NH2/H-terminated AlN(10-10) (one NH2 on each surface Al, one H on each surface N), band of the N-H stretch of weakly hydrogen-bonded NH bonded to three Al (2 modes per cell) at the reacting site before the step N-H* + SiMe3(NMe2) → N-SiMe3* + HNMe2, 0.9 nm² cell; PBEsol (remark: not checked against measurements; rough, from few k-points); IIR per cell (in-plane, x + y): 570 km/mol
film of HfO2 on SiO2-covered Si(001), mean line of the regular Si atoms inside the amorphous SiO2 on the channel's lower face in a stack; HSE06 ΔSCF (remark: one small model of the interface; the frozen core made Si's shifts 12% too large in test molecules; includes this model's interface dipole); Si 2p CLS vs. mean BE inside the Si: 3.92 eV
zinc-blende GaAs (F-43m), Si on Ga's site, charge +1, no free-carrier scattering; HSE06 (partly with r2SCAN force constants) + T-matrix and Boltzmann transport (remark: the same calculation in r2SCAN missed its lab check on dopants that give free carriers; the defect's scattering is probably a little low); defect density required to reduce the lattice thermal conductivity by 10% at 300 K: 4.2e+19 cm^-3; defect density required to reduce the lattice thermal conductivity by 50% at 300 K: 8.4e+20 cm^-3
elementary step *NH → *H + *N on the Al/Ni-terminated (110) surface of NiAl; harmonic transition-state theory on RPBE//rev-vdW-DF2; log10 kf(200 °C) in s⁻¹: -4.4; log10 kf(300 °C) in s⁻¹: -1.3; log10 kf(400 °C) in s⁻¹: 0.9; log10 of the site-normalized backward rate constant in s⁻¹ at unit coverages, 300 °C: 2.4
bare Cu(111), inhibitor layer of thiophene (bound by thiophene → C4H3S* + ½ H2), 1.48 nm² cell; rev-vdW-DF2//r2SCAN+rVV10 (remark: r2SCAN+rVV10 missed its lab check on layers' densities and losses; the full layer is unfavourable at 200 °C and 100 Pa); saturation coverage, until sites run out or further molecules gain over 0.5 eV less than the first: 4.7 molecules per nm²
amorphous mixed oxide of indium, gallium and zinc in the atomic proportions 1:1:4, O atom (bonded to 2 In, 1 Ga and 1 Zn; 3.93 Å from the defect) at an O vacancy holding two H (charge 0; as two H on metals; the missing O was bonded to 1 In and 3 Zn; nearest metals Zn at 1.9 Å, Zn at 2.1 Å, Zn at 2.3 Å, In at 2.6 Å and Zn at 3.1 Å); LAK on r2SCAN geometries (remark: such values missed their lab check; a learned potential made the glass); ¹⁷O quadrupolar coupling constant C_Q: 3.45 MHz
Be-doped rock-salt MgO (5 Be replacing Mg in 16 formula units), one quasi-random cell, stress-free; LDA (remark: not checked against measurements); energy with respect to 0.687 rock-salt MgO + 0.313 wurtzite BeO: 340.2 meV per formula unit
otherwise bare InP(001)-(2×4) with surface heterodimers, reaction C2H5* → H* + C2H4(g) (β-hydride elimination; the group's β H atom goes to a surface P atom that is bonded to its site) at the two atoms of one dimer (In-C2H5 and bare P), 2.77 nm² cell; r2SCAN+rVV10; qB(reacting In, TS): 0.57 e; qB(reacting P, TS): -0.59 e; qB(reacting H, TS): -0.08 e
1 ML H(fcc)/Ru(0001), O atom (in C2H5O; bonded to C, and to 3 Ru of the surface) of reacted MeCHO (turned into C2H5O (with H from the slab, on Ru)), coverage 0.99 per nm²; PBEsol ΔSCF on r2SCAN+rVV10 geometries (remark: other products may be lower); O 1s core-level binding energy relative to EF (calibrated against one experimental peak): 531.56 eV
TiF2* → TiF* + F* on the Si/Ti-terminated C54-TiSi2(131) surface (lattice parameters a < b < c); optB88-vdW//rev-vdW-DF2 (remark: this method puts whole depositions too far uphill); reaction energy with each species adsorbed separately: 0.93 eV
amorphous In-Zn mixed oxide with a molar In-to-Zn ratio of 1:1, In atom (bonded to 5 O at 1.99 to 2.23 Å), defect-free, quenched sample 1; r2SCAN with semicore states (remark: such values missed their lab check, which had only other elements; a learned potential made the glass); ¹¹⁵In quadrupolar coupling constant C_Q: -278 MHz
bare Si(100), with buckled dimers (p(2×2)) versus dried amorphous SiO2, with strained, exposed Si and 1.4 free OH per nm², initial uptake of SnCl4 with no inhibitor, precursor at 10 Pa; transition-state theory on optB88-vdW//r2SCAN+rVV10 (no better than guessing on published processes) (remark: r2SCAN+rVV10 missed its lab check on sticking probabilities; first steps on ideal surfaces, not a film's selectivity; one patch of a glass that a learned potential made; the slab has a lower form; this approach missed its lab check on selectivity; uptake on bare Si may be too high); log10 of the uptake rate on bare Si over that on dried SiO2 (250 °C): 2.6; log10 of the uptake rate on bare Si over that on dried SiO2 (400 °C): 2.8; log10 of the uptake rate on bare Si over that on dried SiO2 (550 °C): 3.1
amorphous HfO2 with 6.7 OH per nm², reaction [C4H9O3P]H* + Hf(MeCp)2Me(OMe) → [C4H9O3P]Hf(MeCp)2(OMe)* + CH4 (Hf(MeCp)2Me(OMe) = methoxo(methyl)bis(methylcyclopentadienyl)hafnium) at a full inhibitor layer of butylphosphonic acid (bound by BuPO3H2 + OH* → PC4H10O3* + H2O; 3.3 per nm²), less one molecule per cell,, 1.19 nm² cell; rev-vdW-DF2//r2SCAN+rVV10 (remark: not checked against measurements; an unconfirmed saddle; one patch of a glass that a learned potential made); transition-state energy relative to the separated reactants: 0.02 eV; activation energy Ea referenced to the adsorbed state: 1.06 eV
gas-phase dissociative ionization e⁻ + SiMe3Cl → SiMe2Cl + CH3⁺ + 2 e⁻; PBE0-D3(BJ)//ωB97X-D3(BJ) (remark: not checked against measurements); reaction threshold energy from thermochemistry at 0 K: 13.80 eV
aqueous-phase Si–O bond scission in the SiO2 cluster model Si(OH)3-OSi(OH)3 by HF in the presence of HCl, 3 further explicit waters, etchant at 1 mol/L, its parts already together, associative path; LC-ωPBE-D3(BJ)/SMD//B3LYP-D4 (remark: this method missed its lab check); overall free-energy barrier ΔG‡ (25 °C, largest climb from the reactants or any earlier minimum): 53.5 kJ/mol; log10 of the Eyring rate constant per bond (s⁻¹) at 25 °C and 1 M preassociated etchant: 3.4
diamond cubic Si, Y interstitial defect (Y_i), charge 0, spin 3/2, about Td symmetry, nucleus: Si with 4 Si at 2.30 to 2.50 Å and 1 Y at 2.57 Å, 2.57 Å from the atom with the most spin, mean of 4 alike; HSE06 (remark: the ground state is unsure; probably depends on the cell's size; the isotropic part lacks core polarization); ²⁹Si isotropic hyperfine coupling constant: -25.5 MHz; anisotropic ²⁹Si hyperfine constant b (A∥ = a + 2b): -1.14 MHz